Calculated properties

Compound, Symmetry, lab value, Method, Result
Hf2Zn, I4/mmm, -, r²SCAN+rVV10, D_calc 12.11 g cm⁻³; ΔE vs. competing phases -14 meV per atom; crystal binding energy relative to isolated atoms 5.22 eV/atom; DOS at the Fermi level 0.66 per eV per atom
Zn2TeO5, Pna2_1, -, r2SCAN, D_calc 6.34 g cm⁻³; ΔE vs. competing phases 86 meV per atom; crystal binding energy relative to isolated atoms 3.73 eV/atom
cubic Laves phase MgCu2, -, "density 5.76 g/cm³ (single crystal, 298 K)", r2SCAN, D_calc 5.97 g cm⁻³; ΔE vs. competing phases -56 meV per atom; crystal binding energy relative to isolated atoms 3.29 eV/atom; DOS at the Fermi level 0.39 per eV per atom
CaCoTi(AsO4)3, R3c, -, r²SCAN+U, D_calc 3.70 g cm⁻³; ΔE vs. competing phases 51 meV per atom
TaNb2In, Cmmm, -, r2SCAN, D_calc 10.60 g cm⁻³; ΔE vs. competing phases 52 meV per atom; crystal binding energy relative to isolated atoms 5.83 eV/atom; DOS at the Fermi level 0.83 per eV per atom
Ba4Zr3S10, I4/mmm, -, r²SCAN+rVV10, D_calc 4.26 g cm⁻³; ΔE vs. competing phases 13 meV per atom; crystal binding energy relative to isolated atoms 5.56 eV/atom
YCu2, Imma, -, r2SCAN, D_calc 6.77 g cm⁻³; ΔE vs. competing phases -17 meV per atom; crystal binding energy relative to isolated atoms 4.22 eV/atom; DOS at the Fermi level 0.60 per eV per atom
Zr5GaSn3, P63/mcm, -, r2SCAN, D_calc 7.58 g cm⁻³; ΔE vs. competing phases -62 meV per atom; crystal binding energy relative to isolated atoms 5.27 eV/atom; DOS at the Fermi level 0.63 per eV per atom
Zr3Ta3N, Fd-3m, -, r2SCAN, D_calc 10.97 g cm⁻³; ΔE vs. competing phases 85 meV per atom; crystal binding energy relative to isolated atoms 7.04 eV/atom; DOS at the Fermi level 0.96 per eV per atom
Y2TiAl3, R-3m, -, r2SCAN, D_calc 4.05 g cm⁻³; ΔE vs. competing phases -18 meV per atom; crystal binding energy relative to isolated atoms 4.44 eV/atom; DOS at the Fermi level 0.30 per eV per atom
CaY2Ge4O12, Cmme, -, r2SCAN, D_calc 4.57 g cm⁻³; ΔE vs. competing phases 14 meV per atom; crystal binding energy relative to isolated atoms 5.75 eV/atom
Mg2Ga5, I4/mmm, -, r2SCAN, D_calc 5.10 g cm⁻³; ΔE vs. competing phases -12 meV per atom; crystal binding energy relative to isolated atoms 2.66 eV/atom; DOS at the Fermi level 0.23 per eV per atom
NaBaBO3, C2/m, -, rev-vdW-DF2, D_calc 4.50 g cm⁻³; ΔE vs. competing phases -34 meV per atom
SrCa2Ag4, Immm, -, r2SCAN, D_calc 5.30 g cm⁻³; ΔE vs. competing phases 10 meV per atom; crystal binding energy relative to isolated atoms 2.78 eV/atom; DOS at the Fermi level 0.44 per eV per atom
CdGa2GeAs4, I-42m, -, r²SCAN+rVV10, D_calc 5.47 g cm⁻³; ΔE vs. competing phases 12 meV per atom; crystal binding energy relative to isolated atoms 3.24 eV/atom
Tl3TaO4, Imm2, -, r2SCAN, D_calc 8.27 g cm⁻³; ΔE vs. competing phases 43 meV per atom
HfTi2O, Cmmm, -, r2SCAN, D_calc 8.31 g cm⁻³; ΔE vs. competing phases -45 meV per atom; crystal binding energy relative to isolated atoms 6.20 eV/atom; DOS at the Fermi level 0.48 per eV per atom
Au2V2O7, C2/c, -, r²SCAN+U, D_calc 5.68 g cm⁻³; ΔE vs. competing phases 105 meV per atom
LiCaPd, Pnma, -, r2SCAN, D_calc 4.07 g cm⁻³; ΔE vs. competing phases 23 meV per atom; crystal binding energy relative to isolated atoms 3.06 eV/atom; DOS at the Fermi level 0.36 per eV per atom
Fe2CoAl, Immm, -, r2SCAN, D_calc 6.92 g cm⁻³; ΔE vs. competing phases 51 meV per atom; crystal binding energy relative to isolated atoms 4.65 eV/atom; DOS at the Fermi level 0.57 per eV per atom
Cd5SeS4, R3m, -, r²SCAN+rVV10, D_calc 4.98 g cm⁻³; ΔE vs. competing phases 7 meV per atom; crystal binding energy relative to isolated atoms 2.93 eV/atom
rock-salt SrPo, -, density 6.3 g/cm³ (halite type), r2SCAN, D_calc 6.11 g cm⁻³; ΔE vs. competing phases -370 meV per atom; crystal binding energy relative to isolated atoms 3.76 eV/atom
BaLaSb, I4/mmm, -, r2SCAN, D_calc 5.69 g cm⁻³; ΔE vs. competing phases 20 meV per atom; crystal binding energy relative to isolated atoms 3.92 eV/atom; DOS at the Fermi level 0.93 per eV per atom
TaMn2Pd9, I4/mmm, -, r2SCAN, D_calc 11.48 g cm⁻³; ΔE vs. competing phases 51 meV per atom; crystal binding energy relative to isolated atoms 4.67 eV/atom; DOS at the Fermi level 0.59 per eV per atom
Ga2SiSe, I-42d, -, r²SCAN+rVV10, D_calc 4.47 g cm⁻³; ΔE vs. competing phases 42 meV per atom; crystal binding energy relative to isolated atoms 3.69 eV/atom
GaAl2N3, Cm, -, r2SCAN, D_calc 4.27 g cm⁻³; ΔE vs. competing phases 6 meV per atom; crystal binding energy relative to isolated atoms 5.36 eV/atom
Cd2ZnTe2Se, Cmc21, -, r²SCAN+rVV10, D_calc 5.74 g cm⁻³; ΔE vs. competing phases 30 meV per atom; crystal binding energy relative to isolated atoms 2.60 eV/atom
BaYCuTe3, Cmcm, -, r²SCAN+rVV10, D_calc 6.03 g cm⁻³; ΔE vs. competing phases -35 meV per atom; crystal binding energy relative to isolated atoms 4.52 eV/atom
Ca6MnAl(BO3)6, P-1, -, r²SCAN+U, D_calc 3.35 g cm⁻³; ΔE vs. competing phases 39 meV per atom
CuIn2AsSe2, I-4m2, -, r²SCAN+rVV10, D_calc 5.71 g cm⁻³; ΔE vs. competing phases 9 meV per atom; crystal binding energy relative to isolated atoms 3.45 eV/atom
AlSe, R3m, -, r²SCAN+D4, D_calc 3.50 g cm⁻³; ΔE vs. competing phases 9 meV per atom
CsCl-type LaZn, Pm-3m, -, r2SCAN, D_calc 6.42 g cm⁻³; ΔE vs. competing phases -10 meV per atom; crystal binding energy relative to isolated atoms 3.03 eV/atom; DOS at the Fermi level 0.98 per eV per atom